1. brownmillerite Sr2In2O5 (Ima2): r²SCAN shifted to the HSE06 gap na(589 nm) 1.99, refractive index at 589 nm for light polarized along b 1.95, refractive index n in the crystallographic c direction at λ = 589 nm 1.95
2. Rh3PdPt3 (#148): DFT-r2SCAN absolute value of the spin moment μS at the Rh site (SOC included) 0.85 μ_B, absolute value of the spin moment μS at the Pd site (SOC included) 0.32 μ_B, absolute value of the spin moment μS at the Pt site (SOC included) 0.30 μ_B, net spin magnetisation including spin-orbit coupling 3.67 μB per formula unit
3. La2SnTe (#166): r²SCAN+rVV10 CIELAB lightness 67, CIELAB red-green coordinate a* 0.00, yellowness (b*) 1, chroma in the CIE L*a*b* colour space 1
4. BiCoIrO6 (P42nm): r²SCAN+U G 74.6 GPa, E 195 GPa, Poisson's ratio ν 0.31, mass per unit volume 8.72 g cm⁻³, modulus of hydrostatic compression 162 GPa, universal anisotropy index (5G_V/GR + KV/KR − 6) 2.0
5. C30H24CoN4O8 (#2): r²SCAN+rVV10 shortest H–O bond length 0.99 angstrom, shortest N–H bond length 1.03 angstrom, shortest H–C bond length 1.08 angstrom, shortest C–O bond length 1.25 angstrom, shortest N–C bond length 1.34 angstrom, nearest-neighbour C–C distance 1.36 angstrom
6. SrAl3(BO3)4 (#155): DFT-r2SCAN bulk modulus B 178 GPa
7. Rb2BiUTe4 (#10): r²SCAN+rVV10 shortest Bi–Te bond length 3.17 angstrom, shortest U–Te bond length 3.19 angstrom, shortest Rb–Te bond length 3.63 angstrom
8. NaPuWO4(SeO4) (#82): DFT-r2SCAN effective mass of holes in the a–b plane 16 mₑ
9. olivine-type NaHoGeO4: DFT-HSE06 (remark: 4f levels left out) computed minimum vertical gap between the valence and conduction bands 5.65 eV
10. Eu3As2S8 (R-3c): r²SCAN+rVV10 magnitude of the As quadrupole coupling constant 15.7 MHz, highest zero-field quadrupole resonance frequency of the As nuclei 7.87 MHz
11. Sr2WO5 (#63): DFT-r2SCAN band-gap shift per unit pressure 19.2 meV/GPa, computed band gap volume deformation potential -2.03 eV, computed direct band gap deformation potential ∂Eg,dir/∂ln V -1.04 eV, modulus of hydrostatic compression 106 GPa
12. LaPtIn (#189): DFT-r2SCAN ρλ product along the least favorable axis 24.5 ×10⁻¹⁶ Ω m²